Computed values

beta-Ga2O3, (Ca_{Ga} + Ge_{Ga}) complex, charge +1, spin 1/2, on the Ga site with 4 O at a mean 1.84 Å and the Ga site with 6 O at a mean 2.00 Å, about C1 symmetry, nucleus: Ga with 6 O at 1.94 to 2.09 Å, 4.4 Å from the atom with the most spin | DD-PBE0 on HSE06 geometries | quadrupole coupling eQVzz/h of ⁶⁹Ga: 12.3 MHz | net spin on the atom (in its Voronoi cell): 0.000 electrons
CH3CH2OH(a) → CH2CH2OH(a) + H(a) on Ir(111) precovered with 1.9 hexafluoroacetylacetonato ligands/nm², 1.61 nm² cell, hfac: hexafluoroacetylacetonate | RPBE//rev-vdW-DF2 (remark: the reactant is unbound in this method, so this means little) | activation barrier from the adsorbed reactant: 0.87 eV
monoclinic HfO2 (P2_1/c, monoclinic), (Ta_{Hf} + H_{i}) complex, net spin 0 μB at charge +2 and 1 μB at charge +1, in a metastable form at charge +1 | HSE06 + one-dimensional multiphonon theory (remark: one charge is never the lowest (negative U); the pair isn't bound at some charges; from an extrapolated curve; near or past the s-wave limit, so it only shows fast capture; such values missed their lab check badly, and real capture can be far faster) | direct multiphonon capture cross-section at 300 K (electron capture at charge +2): 2.1e-13 cm² | direct multiphonon capture cross-section at 150 K (electron capture at charge +2): 3.5e-13 cm² | direct multiphonon capture cross-section at 450 K (electron capture at charge +2): 1.8e-13 cm² | direct multiphonon capture coefficient at 300 K (electron capture at charge +2): 2e-06 cm³/s | activation energy of the capture cross-section near 300 K (electron capture at charge +2): -0.01 eV
B at the coincidence interface of Ru(0001) with β-Si3N4(0001), one solute atom per 1.58 nm², matched at 25:3 surface cells, rotated by 30°, Si3N4 strained by 2.6% and 2.6% | PBEsol (remark: the same calculation in r2SCAN missed its lab check; an idealized interface, with no sites tried inside the Si3N4; a lower, rearranged form isn't counted; the fracture surfaces are metastable; includes a transfer of charge that parted faces wouldn't have) | Rice-Wang change in the work of separation per solute atom (negative if embrittling) (solute on the Si3N4 fracture surface): 0.74 eV
the aqueous cleavage of the Si-O bond of Si(OSiH3)3-OH (a cluster model of SiO2) by H3PO4 with H3O⁺, 3 further explicit waters, etchant at 1 mol/L, its parts already together, associative path | ωB97M-V/SMD//B3LYP-D4 (remark: this method missed its lab check) | gas-phase electronic part of the Gibbs energy barrier at 25 °C: -46.8 kJ/mol | continuum solvation part of the Gibbs energy barrier at 25 °C: 37.2 kJ/mol | zero-point part of the Gibbs energy barrier at 25 °C: 10.7 kJ/mol | thermal enthalpy part of the Gibbs energy barrier at 25 °C: -4.1 kJ/mol
amorphous gallium zinc oxide with an atomic Ga:Zn ratio of 1:1, O atom (bonded to 2 Ga and 1 Zn; 3.28 Å from the defect) (the lower in shift of 2 such) at an O vacancy (charge +2; the missing O was bonded to 2 Ga and 1 Zn; nearest metals Ga at 2.0 Å, Ga at 2.4 Å, Zn at 2.7 Å, Ga at 3.5 Å and Ga at 3.7 Å) | r2SCAN (remark: not checked against measurements; a learned potential made the glass; without the cell's charged background, about 0.2 eV higher per unit of positive charge; with the core hole its sign may differ) | initial-state O 1s binding-energy shift (relative to its element's mean in the defect-free film): -0.04 eV | initial-state O 1s binding-energy shift (relative to the same atom without the defect): 0.01 eV
α-quartz SiO2(10-10) with 7.6 vicinal silanols per nm², etch step (*O)3Si(OH) + H2O(g) + H2O(g) → (*O)2Si(OH)2 + *OH + H2O(g) (H2O breaking the Si-O back bond, with a second H2O as the proton's relay), 1.31 nm² cell | HSE06-D3(BJ)//r2SCAN+rVV10 (remark: not checked against measurements) | co-adsorption energy of both molecules before reaction (negative if bound): -1.26 eV | reaction energy (from the separated reactants to the separated products): 1.84 eV | reaction energy (from the separated reactants to the separated products, at the best site found): -0.02 eV | reaction energy (from the separated reactants to the adsorbed products, before desorption): 1.12 eV
AlN, (Ge_{Al} + V_{Al}) complex, charge +1, spin 3/2, about Cs symmetry, nucleus: Al with 4 N at 1.87 to 1.88 Å, 1.88 Å from the atom with the most spin, mean of 2 alike | DD-PBE0 on HSE06 geometries (remark: the isotropic part lacks core polarization) | isotropic ²⁷Al hyperfine coupling a: -9.37 MHz | axial ²⁷Al hyperfine coupling b (A∥ = a + 2b): 0.43 MHz
unsupported orthorhombic GeO2(001) film (α-PbO2 type, Pbcn, 6 cation layers), indexed on a 4.3 × 5.3 × 4.8 Å cell, 2×1 cell, with 2 HF taken up on each face per 46 Å² cell | r2SCAN+rVV10 (remark: not checked against measurements) | effective coordination number in cation layer 1 (counted from the surface, mean of both faces): 5.2 | effective coordination number in cation layer 2 (counted from the surface, mean of both faces): 5.9 | effective coordination number in cation layer 3 (counted from the surface, mean of both faces): 6.0
wurtzite GaN (P63mc), In on Ga's site next to interstitial F, charge 0, spin 1/2, about C1 symmetry, nucleus: Ga with 4 N at 1.93 to 1.95 Å, 4.54 Å from the atom with the most spin | r2SCAN on HSE06 geometries (remark: this charge is never the stable one; the isotropic part lacks core polarization; in a test radical the isotropic part was over 25% off the all-electron value) | isotropic ⁶⁹Ga hyperfine coupling a: 18.6 MHz | axial ⁶⁹Ga hyperfine coupling b (A∥ = a + 2b): 3.57 MHz
Cu (Fm-3m), randomly placed In atoms on Cu sites, 25.0 per 100 lattice sites | LDA on PBEsol geometries (remark: the lattice partly rebuilt itself on relaxing; a cell changed shape, which a film might not allow) | density of states at the Fermi level: 0.31 states/(eV atom)
interstitial O near the interface of Al2O3 on cation-terminated In0.5Ga0.5As(001), 6.0 Å into the In0.5Ga0.5As from interface 2, the lower cation-terminated (001) face of In0.5Ga0.5As against Al2O3, bonded to 1 As + 1 Ga + 1 In at charge +2, bonded to 2 Ga + 2 In at charge -2 | HSE06 (remark: one site in one model; its depth differs with its charge; this method missed its lab check) | isotropic As-75 hyperfine coupling of the atom with the most spin (charge state +1): 76.3 MHz